Fe13Co3 (space group P4/mmm), -1.5% biaxial strain parallel to (001) by DFT-PBE → net magnetic moment μ 2.34 Bohr magnetons per atom
CoNiCuSn (space group P21/m), -0.75% uniaxial strain along [001] by vdW-DF-cx → net magnetic moment μ 0.30 Bohr magnetons per atom